* orthorhombic ZrVCo (Imma): MACE-MPA-0 (machine-learned potential) V/N 15.1 Å³ per atom
* orthorhombic ordered AlP0.5As0.5 (Pmn2_1): GFN1-xTB (tight binding) V/N 21.5 Å³ per atom
* Ti2Rh4SiGe (Cmmm), -0.75% biaxial strain in the (001) plane: optB88-vdW density of states N(E) averaged over approximately EF ± 0.2 eV 0.474 states/eV per atom
* 2H-copper(I) gallium oxide (P6_3/mmc): PBEsol elastic stiffness c33 497.7 GPa, elastic stiffness c44 30.22 GPa, νH 0.336, vL (polycrystal) 6.321 km/s, polycrystalline transverse sound velocity 3.145 km/s, elastic Debye temperature θD 473.3 K
* orthorhombic ScGe2NbO6 (Amm2): r²SCAN average electron effective mass 1.08 m_0
* CuMn2As2O8 (P-1), on the lattice of CuZn2As2O8: mTASK total magnetic moment per atom 0.85 μB/atom
* rhombohedral ordered In0.6Ga0.4As0.4P0.6 (R3m): PBEsol (remark: without LO-TO splitting) highest-frequency Γ mode without LO–TO splitting 351 cm-1
* monoclinic ordered V5In0.5Ga0.5 (C2/m), -1% biaxial strain in the (100) plane: HSE06 V/N 13.6 Å³ per atom